Simulation summary

Task: estimate the r²SCAN+rVV10 result for neutral V_Al (4-fold site) in Ti₂CoAl₂ [I4mm, tetragonal] (25-atom supercell, referenced to the pure elements).
Answer: formation energy 3.49 eV

Task: estimate the r²SCAN result for a (100) slab of CsHg₂GaSe₄ [I222, orthorhombic] (13.3 Å thick).
Answer: surface energy σ 0.32 J/m2

Experiment gives bulk PtAl2 (Fm-3m) a band gap of 0 eV (a metal, no gap).
Task: estimate the GGA-PBEsol result for a (311) slab of fluorite-type platinum dialuminide [Fm-3m, cubic] (14.2 Å thick).
Answer: calculated bandgap 0.00 eV

Task: estimate the GGA-PBEsol result for a (010) slab of Hf₃BSe₃ [P2₁/m, monoclinic] (7.1 Å thick).
Answer: E_vac − EF 4.35 eV

Q: What does PBEsol+SOC give for the (11-20) surface of SrCrF6 [R-3m] (3.6 Å film)?
A: The maximum atom-resolved spin moment is 1.891 Bohr magnetons and the largest orbital moment magnitude on any atom is 0.128 Bohr magnetons.

Task: estimate the HSE result for BaBOF₃ [P2₁/c, monoclinic].
Answer: lattice parameter a 4.691 Å, lattice parameter b 15.56 Å and lattice constant c 4.405 Å

Q: What does HSE give for ordered NaLuSe₁.₂₅S₀.₇₅ [Cm, monoclinic]?
A: The calculated bandgap is 2.91 eV.

Q: What does HISS give for a (11-20) slab of CsCrSe₂ [R-3m, rhombohedral] (9.6 Å thick)?
A: The ionization energy is 3.89 eV.

Task: estimate the r²SCAN+D3(BJ)-ATM result for CaLaGaSi [Amm2, orthorhombic].
Answer: average DOS within approximately ±0.4 eV of the Fermi level 0.453 states/eV per atom

Q: What does r²SCAN give for a (111) slab of L12 TaRh₃ [Pm-3m, cubic] (4.4 Å thick)?
A: The average nearest-neighbour interatomic distance is 2.529 Å, the geometric slab thickness excluding atomic radii is 2.177 Å and the minimum interatomic distance is 2.529 Å.

Q: What does LDA give for Mg3CdSe4 [P-43m]?
A: The mh* (harmonic average over directions) is 0.370 m_0 and the CdSe–MgSe mixing energy (F-43m endmembers as reference) is 2.134 meV atom⁻¹.

Q: What does HISS give for a (100) slab of VRh₂Ga [I4/mmm, tetragonal] (5.9 Å thick) (remark: doubtful: it includes the strain energy of another functional's geometry)?
A: The surface energy σ is 2.06 J/m2.

Q: What does HSE12 give for a (100) slab of CoNi₂Zn [I4/mmm, tetragonal] (3.5 Å thick) (remark: doubtful: it includes the strain energy of another functional's geometry)?
A: The surface energy σ is 1.34 J/m2.

Q: What does MEAM (force field) give for PdNi [C2/m, monoclinic]?
A: The arithmetic mean of the Voigt and Reuss shear moduli is 61.66 GPa, the Young's modulus E in the Hill approximation is 166.7 GPa, the Poisson's ratio (Hill) is 0.352, the polycrystalline P-wave velocity is 5.074 km s⁻¹, the shear sound speed (polycrystalline) is 2.425 km s⁻¹ and the θD from the mean sound velocity is 344.7 K.

Task: estimate the r²SCAN+rVV10 result for a neutral Ti vacancy in Sr4TaTi3O12 [Im-3m] (40-atom cell, from the pure elements) (remark: doubtful: it includes the strain energy of another functional's geometry).
Answer: formation energy 11.27 eV

Q: What does r²SCAN give for a (10-10) slab of VGaO₃ [P6₃/mmc, hexagonal] (8.2 Å thick)?
A: The E_vac − E_CBM is 4.28 eV.

Q: What does HLE16 give for NaLiMnBr₂Cl₂ [Pm, monoclinic]?
A: The net magnetic moment μ is 0.71 μB/atom.

Q: What does LDA give for the (0001) surface of Bi2Se3 [R-3c] (6.5 Å film)?
A: The ionization energy is 5.18 eV.

Q: What does r²SCAN give for a (110) slab of MgRhCoSi [F-43m, cubic] (4.1 Å thick)?
A: The surface energy σ is 1.47 J/m2.

Q: What does r²SCAN give for a (110) slab of Ni₂Ge₃O₈ [C2/m, monoclinic] (9.8 Å thick)?
A: The E_vac − E_CBM is 4.82 eV.

Q: What does WC give for a (101) slab of Ti₆CBi₂ [I4/mmm, tetragonal] (19.4 Å thick) (remark: doubtful: the average over energy may be far from the value at the Fermi level itself, and can even change the other way)?
A: The average DOS within approximately ±0.2 eV of the Fermi level is 1.080 states/eV per atom.

Task: estimate the SevenNet-l3i5 (machine-learned potential) result for neutral Mo_Pt in MoCo₄Pt [F-43m, cubic] (24-atom supercell, referenced to the pure elements).
Answer: formation energy -0.38 eV

Task: estimate the r²SCAN+D3(BJ)-ATM result for a (001) slab of TaTi₂O₆ [P4₂/mnm, tetragonal] (4.5 Å thick).
Answer: maximum atom-resolved spin moment 0.370 Bohr magnetons

Q: What does r²SCAN give for the (010) surface of LaRu2B2 [Fddd] (6.8 Å film)?
A: The average nearest-neighbour interatomic distance is 2.226 Å, the geometric slab thickness excluding atomic radii is 5.364 Å and the minimum interatomic distance is 2.021 Å.

Task: estimate the HSE result for a (100) slab of La₂Cr₂CSi₂ [I4/mmm, tetragonal] (6.0 Å thick) (remark: doubtful).
Answer: average DOS within approximately ±0.2 eV of the Fermi level 0.311 states/eV per atom

Task: estimate the r²SCAN result for V₂MoFe [Pmma, orthorhombic] (remark: doubtful).
Answer: polycrystalline P-wave velocity 6.015 km s⁻¹, shear sound speed (polycrystalline) 3.280 km s⁻¹ and θD from the mean sound velocity 458.0 K

Task: estimate the optB88-vdW result for neutral Ti_Al in Ti₆Al₂N [P-3m1, trigonal] (27-atom supercell, referenced to the pure elements) (remark: doubtful: it includes the strain energy of another functional's geometry).
Answer: formation energy 1.39 eV

Task: estimate the BEEF-vdW result for the (001) surface of Mg8AuAl2 [Immm] (7.1 Å film).
Answer: E_vac − EF 4.08 eV

Q: What does r²SCAN give for Fe substituting for Zn in CdZn2O3 [I-4m2] (1 in 10) (remark: doubtful: the moment doesn't fit the electron count, so bands are partly filled on this k-mesh)?
A: The calculated largest energy gap near the Fermi level is 0.494 eV and the calculated energy gap between occupied and unoccupied states is 0.000 eV.

Q: What does r²SCAN give for Sc_Ti in Ti₂OF₅ [Imm2, orthorhombic] (site fraction 1/8)?
A: The average DOS within approximately ±0.4 eV of the Fermi level is 0.305 states/eV per atom, the spin polarisation in the vicinity of the Fermi level is 87.86 %, the net spin magnetic moment per cell is 3 Bohr magnetons and the maximum atom-resolved spin moment is 0.513 Bohr magnetons.

Task: estimate the r²SCAN result for K5H3F2 [C2/m].
Answer: volume 20.7 A^3/atom

Task: estimate the LDA result for neutral Si_Se (site 2 of 2) in Y₄SiSe₃ [I4/mmm, tetragonal] (32-atom supercell, referenced to the pure elements) (remark: doubtful: it includes the strain energy of another functional's geometry).
Answer: formation energy 2.00 eV